DFT results

Calculations on tetragonal CdPbO₂ [P4mm] (in the PbZnO₂ lattice) with HSE06@PBE yield a calculated band gap of 2.0 eV.